Relaxed structures from a DFT study of As on Ga's site near the interface of HfO2 on GaAs(110)

They can include metastable forms and reference structures, such as a clean host or a free molecule. Learned potentials proposed many of the starting structures, and made any amorphous part.

A periodic cell (As49Ga47H4Hf39O78, charge -4), relaxed in HSE06:
217
Lattice="11.3358 0 0 0 12.0234 0 -0.0142 0.5917 27.5038" pbc="T T T"
Ga 8.12 2.241 0.099
As 1.201 0.044 0.304
Ga 2.645 1.992 0.342
As 6.859 4.379 0.292
As 7.218 8.268 0.29
As 1.333 4.107 0.454
Ga 8.685 10.195 0.495
As 1.262 8.264 0.643
Ga 2.498 6.188 0.766
Ga 8.376 6.237 0.771
Ga 5.781 0.125 2.1
As 9.738 2.205 2.188
As 4.333 10.139 2.212
Ga 11.296 0.276 2.288
As 4.247 2.087 2.297
Ga 5.858 8.225 2.322
Ga 11.263 4.097 2.407
Ga 5.55 4.179 2.356
As 4.298 6.268 2.427
As 9.938 6.14 2.606
Ga 11.219 8.224 2.572
As 9.945 10.282 2.569
Ga 2.79 10.207 4.206
As 1.394 0.212 4.347
As 7.045 0.171 4.288
Ga 8.456 2.185 4.271
Ga 2.912 2.134 4.355
As 1.462 4.142 4.36
As 7.008 4.165 4.392
Ga 2.861 6.191 4.408
Ga 8.453 6.144 4.512
As 1.42 8.18 4.476
As 7.101 8.185 4.453
Ga 8.469 10.219 4.472
Ga 5.666 0.164 6.304
As 9.91 2.179 6.303
As 4.209 10.204 6.297
Ga 0.024 0.185 6.393
As 4.253 2.163 6.429
Ga 0.037 4.163 6.351
Ga 5.656 4.173 6.421
Ga 5.653 8.212 6.402
As 4.253 6.19 6.452
As 9.933 6.163 6.469
Ga 0.006 8.19 6.472
As 9.933 10.203 6.465
Ga 8.511 2.177 8.322
As 7.095 12.179 8.325
Ga 2.845 2.158 8.436
As 1.454 4.184 8.363
As 7.078 4.177 8.439
As 7.08 8.208 8.427
Ga 2.837 10.212 8.362
Ga 2.861 6.195 8.464
Ga 8.505 6.187 8.451
As 1.433 8.187 8.48
Ga 8.542 10.19 8.476
As 1.397 12.202 8.463
As 9.972 2.201 10.315
Ga 5.676 12.188 10.318
Ga 0.064 4.198 10.352
Ga 5.632 4.176 10.442
Ga 5.652 8.238 10.42
As 4.189 10.218 10.42
As 4.232 2.152 10.468
As 4.255 6.212 10.502
As 9.929 6.176 10.454
Ga 0.06 8.152 10.521
As 9.988 10.163 10.505
Ga 0.03 12.206 10.537
As 7.284 12.192 12.185
Ga 8.516 2.281 12.253
As 1.522 4.175 12.323
Ga 8.39 6.21 12.371
As 7.026 8.232 12.429
As 7.025 4.188 12.454
Ga 8.576 10.129 12.509
Ga 2.756 10.223 12.486
Ga 2.909 2.125 12.58
Ga 2.97 6.155 12.637
As 1.443 8.13 12.582
As 1.35 12.232 12.659
Ga 5.732 12.118 13.966
As 10.032 2.352 14.208
Ga 0.008 4.516 14.167
As 9.657 6.233 14.432
As 4.199 10.248 14.389
Ga 5.648 8.237 14.489
Ga 11.161 8.195 14.461
As 4.346 2.053 14.562
Ga 5.684 4.16 14.566
As 4.281 6.19 14.734
As 9.771 10.201 14.706
Ga 11.114 12.235 14.702
H 8.983 2.463 15.289
O 1.201 5.117 15.399
O 6.578 11.737 15.592
H 6.65 8.414 15.672
O 6.981 4.119 16.005
O 0.392 8.021 16.324
O 0.074 0.682 16.563
Hf 4.367 11.932 16.657
Hf 8.305 5.603 16.795
Hf 1.581 6.275 16.852
O 8.64 7.912 17.242
O 9.048 3.799 17.341
Hf 10.261 9.088 17.415
Hf 7.265 11.604 17.416
O 3.053 1.188 17.506
O 5.817 1.168 17.492
O 6.5 6.292 17.488
O 2.795 10.757 17.524
O 5.406 10.45 17.63
O 8.453 1.326 17.654
Hf 6.875 2.85 17.682
O 3.239 7.508 17.687
Hf 10.333 2.26 17.783
O 2.857 4.918 17.764
O 5.03 3.772 17.906
O 0.2 5.558 18.002
O 9.012 10.672 17.982
Hf 4.615 5.931 18.107
Hf 1.274 12.13 18.146
O 1.022 2.389 18.28
Hf 3.143 2.996 18.462
Hf 3.789 9.335 18.562
O 0.278 10.246 18.576
O 8.702 5.952 18.756
Hf 7.422 7.613 18.953
O 10.559 7.925 19.103
O 10.742 0.783 19.203
O 5.282 7.817 19.249
O 7.119 11.827 19.49
Hf 10.546 5.9 19.642
O 7.112 3.223 19.687
O 10.397 3.413 19.687
O 7.654 9.309 19.945
Hf 9.171 11.618 19.908
O 4.903 5.274 20.04
O 2.34 9.138 20.015
O 1.949 0.676 20.06
O 4.36 2.103 20.078
O 2.191 3.701 20.116
O 4.431 10.744 20.08
Hf 0.264 9.05 20.406
Hf 0.664 2.31 20.55
O 7.231 6.773 20.782
Hf 6.351 10.576 20.841
O 0.673 6.445 20.948
O 8.934 1.366 20.959
Hf 8.741 3.409 20.963
O 10.386 10.487 21.049
Hf 5.457 3.483 21.065
Hf 3.68 12.447 21.145
O 9.441 5.281 21.252
Hf 5.267 6.882 21.291
O 3.28 6.979 21.441
Hf 2.178 5.156 21.622
O 10.021 8.041 21.809
O 5.258 8.914 21.893
O 8.143 11.171 21.862
Hf 3.059 9.006 22.02
O 0.797 3.685 22.129
O 7.179 4.343 22.089
O 11.316 1.35 22.226
O 5.486 11.866 22.211
O 3.939 4.21 22.262
O 1.106 8.83 22.314
O 2.843 10.982 22.386
Hf 8.153 6.258 22.577
O 3.125 1.476 22.74
O 5.78 2.432 22.754
Hf 9.432 0.825 22.945
O 9.237 3.006 22.931
Hf 9.135 9.599 22.863
O 5.813 6.507 23.175
Hf 0.074 7.307 23.212
O 7.713 8.161 23.152
O 1.588 5.918 23.41
O 9.883 6.083 23.726
O 10.1 11.15 23.813
Hf 0.467 2.641 23.912
O 3.512 8.363 23.902
Hf 4.108 3.012 24.04
Hf 7.412 3.173 23.972
Hf 5.822 8.773 24.006
O 7.71 1.155 24.056
Hf 6.094 11.986 24.142
O 7.174 10.3 24.197
Hf 2.971 11.853 24.216
O 10.25 8.676 24.34
O 7.688 5.319 24.459
O 2.199 3.404 24.608
O 4.632 10.502 24.551
O 1.411 0.931 24.701
O 4.495 1.069 24.81
O 10.36 1.427 24.753
O 3.902 5.078 24.823
O 5.81 3.586 25.065
O 11.307 4.331 25.061
O 1.588 10.415 25.086
Hf 5.714 5.733 25.187
O 0.884 7.49 25.243
Hf 1.969 5.378 25.325
Hf 9.555 5.106 25.469
Hf 11.268 11.767 25.475
O 5.722 7.651 25.575
Hf 2.709 8.742 25.701
O 8.637 3.357 25.799
Hf 10.651 8.434 26.28
O 3.078 6.874 26.418
O 10.118 10.383 26.623
H 3.679 2.765 26.675
O 9.644 6.734 26.675
H 5.37 10.286 27.155
As 3.913 10.721 27.291
As 7.086 0.627 27.457

A periodic cell (As49Ga47H4Hf39O78), relaxed in HSE06:
217
Lattice="11.3358 0 0 0 12.0234 0 -0.0142 0.5917 27.5038" pbc="T T T"
As 7.015 0.134 0.041
Ga 8.186 2.298 0.126
As 6.882 4.4 0.299
As 1.237 0.105 0.483
Ga 2.81 2.095 0.506
As 1.337 4.136 0.451
Ga 8.664 10.386 0.5
Ga 8.474 6.204 0.638
As 2.876 10.296 0.648
Ga 2.671 6.15 0.739
As 1.382 8.265 0.722
As 7.269 8.356 0.679
As 9.789 2.242 2.223
Ga 5.831 0.247 2.256
Ga 5.654 4.234 2.431
Ga 11.285 0.285 2.523
As 4.288 2.181 2.467
Ga 11.295 4.15 2.465
As 4.303 6.263 2.514
As 9.957 6.218 2.554
Ga 5.651 8.309 2.554
As 9.928 10.284 2.582
Ga 11.29 8.275 2.685
As 4.24 10.338 2.668
Ga 8.496 2.218 4.337
As 7.071 0.217 4.396
As 1.442 4.201 4.426
As 7.07 4.213 4.439
As 1.391 0.275 4.519
Ga 2.898 2.211 4.489
Ga 2.842 6.228 4.503
Ga 8.473 6.22 4.51
As 7.077 8.247 4.533
Ga 8.48 10.258 4.542
As 1.436 8.236 4.598
Ga 2.782 10.287 4.626
Ga 5.677 0.216 6.418
As 9.9 2.231 6.376
Ga 0.012 4.216 6.419
Ga 11.32 0.241 6.527
As 4.264 2.211 6.508
Ga 5.675 4.215 6.468
As 4.261 6.218 6.506
As 9.914 6.216 6.488
Ga 5.657 8.234 6.524
As 9.93 10.238 6.522
Ga 11.325 8.222 6.569
As 4.252 10.246 6.556
As 7.109 0.192 8.4
Ga 8.496 2.22 8.391
As 1.447 4.218 8.4
As 1.396 0.213 8.541
Ga 2.834 2.196 8.505
As 7.072 4.212 8.477
Ga 2.854 6.219 8.523
Ga 8.495 6.213 8.488
As 1.434 8.211 8.541
As 7.086 8.229 8.51
Ga 2.818 10.242 8.538
Ga 8.531 10.215 8.534
As 9.968 2.226 10.358
Ga 0.055 4.219 10.385
Ga 5.667 12.212 10.372
As 4.232 2.174 10.51
Ga 5.615 4.199 10.465
As 4.251 6.229 10.545
As 9.924 6.19 10.471
Ga 5.638 8.254 10.491
As 4.197 10.24 10.534
As 9.99 10.178 10.534
Ga 0.044 8.158 10.556
Ga 0.009 12.23 10.584
As 7.283 12.197 12.22
Ga 8.489 2.295 12.271
As 1.524 4.178 12.338
Ga 8.38 6.222 12.375
As 7.022 4.205 12.452
As 7.023 8.238 12.483
Ga 8.565 10.129 12.519
Ga 2.724 10.219 12.536
Ga 2.903 2.14 12.606
As 1.453 8.12 12.586
Ga 2.967 6.149 12.673
As 1.358 12.244 12.669
Ga 5.671 12.104 13.936
As 10.016 2.345 14.212
Ga -0.004 4.497 14.158
As 9.68 6.242 14.409
Ga 11.181 8.198 14.427
As 4.161 10.231 14.429
Ga 5.696 4.152 14.539
Ga 5.647 8.247 14.534
As 4.342 2.062 14.578
Ga 11.118 12.232 14.639
As 9.792 10.195 14.688
As 4.305 6.177 14.765
H 8.972 2.418 15.304
O 1.175 5.051 15.424
O 6.48 11.682 15.594
H 6.594 8.476 15.759
O 7.033 4.106 15.951
O 0.415 8.017 16.31
O 0.084 0.722 16.511
Hf 4.38 11.931 16.625
Hf 8.339 5.597 16.726
Hf 1.579 6.253 16.821
O 8.672 7.887 17.2
O 9.064 3.803 17.315
Hf 10.25 9.057 17.329
O 6.546 6.279 17.413
Hf 7.25 11.603 17.37
O 3.081 1.186 17.471
O 5.865 1.179 17.472
O 2.744 10.754 17.476
Hf 10.391 2.317 17.647
Hf 6.929 2.852 17.616
O 3.251 7.485 17.604
O 8.532 1.301 17.663
O 2.895 4.918 17.715
O 5.091 3.762 17.834
O 5.383 10.502 17.764
O 8.995 10.651 17.814
O 0.243 5.535 18.035
Hf 4.651 5.929 17.991
Hf 1.299 12.188 18.056
O 1.08 2.447 18.208
Hf 3.204 3.017 18.377
Hf 3.716 9.289 18.45
O 8.73 5.947 18.72
O 0.083 10.408 18.662
Hf 7.432 7.564 18.901
O 10.808 0.921 19.125
O 10.645 7.932 19.05
O 5.293 7.733 19.188
O 7.264 11.783 19.467
Hf 10.552 5.919 19.627
Hf 9.326 11.681 19.608
O 7.165 3.19 19.654
O 10.431 3.451 19.68
O 2.165 9.048 19.831
O 7.697 9.27 19.859
O 1.917 0.661 19.988
O 4.324 2.12 20.034
O 2.244 3.73 20.045
O 4.965 5.189 19.957
O 4.203 10.387 20.195
Hf 0.719 2.386 20.445
Hf 0.182 9.147 20.36
Hf 6.292 10.47 20.633
O 7.265 6.797 20.786
Hf 8.782 3.388 20.929
O 8.955 1.247 20.969
Hf 5.535 3.416 20.951
O 0.656 6.328 21.051
O 10.163 10.588 21.076
Hf 3.518 0.508 21.191
O 9.407 5.278 21.211
Hf 5.286 6.766 21.22
O 3.3 6.992 21.299
Hf 2.283 5.138 21.55
O 5.455 12.117 21.578
O 10.063 8.033 21.667
Hf 3.145 9.084 21.699
O 5.324 8.795 21.779
O 0.176 1.267 22.12
O 0.959 3.632 22.134
O 7.235 4.327 22.108
O 4.108 4.226 22.23
O 1.16 8.866 22.218
O 7.613 10.908 22.274
O 3.063 10.978 22.548
Hf 8.169 6.253 22.561
O 3.004 1.698 22.665
O 5.983 2.317 22.7
Hf 9.196 9.561 22.716
O 9.336 2.975 22.847
Hf 9.667 0.876 22.863
Hf 0.179 7.204 23.034
O 5.895 6.468 23.142
O 7.717 8.271 23.248
O 1.79 5.884 23.367
Hf 6.311 12.282 23.366
O 9.983 6.019 23.604
O 3.595 8.413 23.697
Hf 0.924 2.4 23.793
O 10.043 11.123 23.799
Hf 5.753 8.621 23.859
Hf 4.261 3.033 23.962
Hf 7.622 3.183 24.01
O 7.943 1.14 24.067
O 5.548 10.591 24.105
O 10.203 8.569 24.179
Hf 3.408 11.595 24.441
O 7.83 5.321 24.479
O 4.752 1.02 24.562
O 10.677 1.431 24.642
O 1.661 12.493 24.739
O 2.444 3.216 24.814
O 4.02 5.039 24.798
O 0.187 4.209 24.913
O 5.948 3.551 25.008
O 0.815 7.234 25.145
Hf 5.837 5.69 25.178
Hf 2.041 5.245 25.271
O 0.9 9.856 25.286
Hf 9.822 5.107 25.389
Hf 2.549 8.525 25.402
Hf 11.258 11.648 25.41
O 5.782 7.623 25.535
O 3.526 10.164 25.738
O 8.823 3.4 25.818
Hf 10.73 8.575 26.057
O 3.094 6.84 26.368
O 9.717 6.801 26.587
O 9.979 10.426 26.614
H 3.825 2.599 26.832
H 6.362 8.9 26.98

A periodic cell (As48Ga48H4Hf39O78), relaxed in r2SCAN:
217
Lattice="11.3358 0 0 0 12.0234 0 -0.0142 0.5917 27.5038" pbc="T T T"
Ga 8.136 2.246 0.058
As 1.33 0.086 0.301
As 6.884 4.381 0.285
Ga 2.821 2.083 0.392
As 1.409 4.124 0.438
As 7.201 8.306 0.429
Ga 8.691 10.236 0.417
Ga 2.677 6.157 0.717
Ga 8.392 6.244 0.703
As 1.257 8.136 0.679
Ga 2.699 10.108 0.654
As 9.826 2.178 2.141
Ga 5.828 0.152 2.154
Ga 0.043 0.23 2.359
As 4.313 2.13 2.367
Ga 11.307 4.108 2.379
Ga 5.648 4.203 2.39
Ga 5.779 8.26 2.408
As 4.337 6.263 2.478
As 4.319 10.224 2.458
As 9.958 10.261 2.533
As 9.941 6.161 2.575
Ga 11.247 8.215 2.654
As 7.087 0.19 4.31
Ga 8.54 2.168 4.257
As 1.431 0.216 4.426
Ga 2.918 2.165 4.386
As 1.456 4.176 4.366
As 7.079 4.16 4.405
Ga 2.866 6.201 4.439
Ga 2.871 10.24 4.439
Ga 8.479 6.158 4.507
As 1.458 8.221 4.537
As 7.131 8.213 4.478
Ga 8.514 10.234 4.483
Ga 5.701 0.186 6.337
As 9.929 2.201 6.322
As 4.266 2.186 6.437
Ga 0.044 4.181 6.367
Ga 5.693 4.173 6.427
Ga 5.686 8.215 6.446
Ga 0.035 0.206 6.451
As 4.281 6.202 6.457
As 9.943 6.19 6.474
Ga 0.024 8.197 6.514
As 4.262 10.225 6.454
As 9.956 10.222 6.485
As 7.113 0.183 8.344
Ga 8.527 2.19 8.345
As 1.462 4.205 8.366
As 7.089 4.196 8.446
As 1.415 0.196 8.501
Ga 2.859 2.174 8.453
Ga 2.883 6.198 8.476
Ga 8.518 6.195 8.466
As 1.446 8.201 8.513
As 7.103 8.22 8.46
Ga 2.848 10.218 8.461
Ga 8.555 10.202 8.497
As 9.98 2.219 10.328
Ga 5.683 12.198 10.337
Ga 0.077 4.204 10.363
Ga 5.641 4.179 10.45
Ga 5.662 8.241 10.45
As 4.24 2.168 10.472
As 4.265 6.225 10.507
As 9.935 6.186 10.461
Ga 0.063 8.15 10.546
As 4.206 10.23 10.482
As 9.995 10.18 10.518
Ga 0.04 12.215 10.569
As 7.285 12.202 12.188
Ga 8.522 2.281 12.268
As 1.525 4.181 12.326
As 7.032 4.195 12.447
Ga 8.397 6.207 12.381
As 7.034 8.235 12.453
Ga 8.577 10.131 12.526
Ga 2.755 10.219 12.522
Ga 2.914 2.129 12.589
Ga 2.978 6.147 12.647
As 1.449 8.133 12.59
As 1.36 12.238 12.678
Ga 5.731 12.095 13.966
As 10.028 2.354 14.214
Ga 0.008 4.513 14.171
As 9.657 6.229 14.437
As 4.199 10.235 14.41
Ga 5.652 8.227 14.512
Ga 11.159 8.183 14.456
As 4.359 2.054 14.553
Ga 5.696 4.147 14.559
As 4.299 6.178 14.723
As 9.774 10.198 14.701
Ga 11.1 12.235 14.704
H 8.979 2.455 15.298
O 1.221 5.131 15.379
O 6.606 11.725 15.575
H 6.626 8.43 15.707
O 6.993 4.113 15.987
O 0.387 8.012 16.316
O 0.049 0.686 16.564
Hf 4.356 11.941 16.644
Hf 8.307 5.601 16.795
Hf 1.563 6.269 16.856
O 8.631 7.907 17.244
O 9.03 3.79 17.356
Hf 10.247 9.084 17.381
Hf 7.25 11.6 17.408
O 3.041 1.192 17.48
O 5.813 1.168 17.477
O 6.504 6.279 17.482
O 2.79 10.759 17.506
O 3.261 7.497 17.627
O 5.401 10.455 17.64
O 8.453 1.308 17.709
Hf 6.88 2.851 17.67
Hf 10.327 2.263 17.784
O 2.844 4.915 17.775
O 5.031 3.763 17.878
O 0.181 5.51 17.992
O 8.988 10.66 17.982
Hf 4.62 5.915 18.095
Hf 1.265 12.127 18.125
O 1.018 2.384 18.284
Hf 3.147 2.992 18.436
Hf 3.804 9.306 18.483
O 0.258 10.264 18.549
O 8.698 5.95 18.773
Hf 7.419 7.609 18.961
O 10.604 7.901 19.05
O 10.734 0.785 19.218
O 5.283 7.79 19.253
O 7.072 11.803 19.506
Hf 10.541 5.886 19.634
O 7.109 3.232 19.685
O 10.398 3.415 19.702
O 2.312 9.087 19.896
Hf 9.145 11.633 19.871
O 4.904 5.228 20.033
O 7.694 9.291 20.001
O 1.944 0.645 20.053
O 4.378 2.065 20.061
O 2.217 3.656 20.118
O 4.375 10.621 20.156
Hf 0.268 9.068 20.33
Hf 0.663 2.288 20.545
O 7.229 6.759 20.791
Hf 6.36 10.542 20.867
O 8.885 1.365 20.959
Hf 8.736 3.416 20.955
O 0.664 6.398 20.979
O 10.354 10.482 21.014
Hf 5.469 3.447 21.053
Hf 3.674 12.434 21.11
O 9.442 5.28 21.273
Hf 5.264 6.823 21.294
O 3.275 6.971 21.349
Hf 2.219 5.13 21.566
O 10.055 8.005 21.711
Hf 3.121 9.057 21.814
O 5.3 8.869 21.879
O 8.115 11.172 21.92
O 0.816 3.668 22.128
O 7.166 4.34 22.106
O 11.282 1.339 22.229
O 1.157 8.826 22.227
O 3.97 4.217 22.279
O 2.771 10.977 22.342
O 5.436 11.79 22.277
Hf 8.165 6.27 22.572
O 3.127 1.472 22.713
Hf 9.211 9.569 22.724
O 5.776 2.394 22.766
Hf 9.381 0.825 22.916
O 9.239 2.996 22.943
Hf 0.152 7.267 23.076
O 7.747 8.213 23.125
O 5.835 6.524 23.206
O 1.637 5.875 23.371
O 9.913 6.126 23.725
O 3.535 8.289 23.741
O 10.127 11.141 23.75
Hf 0.448 2.654 23.893
Hf 4.109 3.007 24.035
Hf 7.404 3.17 23.962
Hf 5.825 8.758 23.985
O 7.677 1.136 24.085
Hf 2.938 11.852 24.136
O 10.317 8.689 24.232
Hf 6.056 11.984 24.188
O 7.052 10.302 24.356
O 7.703 5.33 24.462
O 2.198 3.387 24.623
O 1.378 0.912 24.669
O 4.451 10.41 24.661
O 4.431 1.039 24.849
O 10.328 1.421 24.783
O 3.913 5.08 24.834
O 5.812 3.592 25.073
O 11.314 4.349 25.066
O 1.565 10.388 25.102
Hf 5.728 5.75 25.174
O 0.99 7.521 25.152
Hf 1.994 5.399 25.282
Hf 9.565 5.141 25.449
Hf 11.212 11.746 25.358
Hf 2.84 8.794 25.479
O 5.739 7.685 25.611
O 8.659 3.37 25.795
Hf 10.744 8.46 26.124
O 3.147 6.972 26.387
O 9.683 6.828 26.634
O 10.131 10.374 26.592
H 3.795 2.769 26.689
H 3.602 10.128 26.897
As 7.049 0.636 27.462
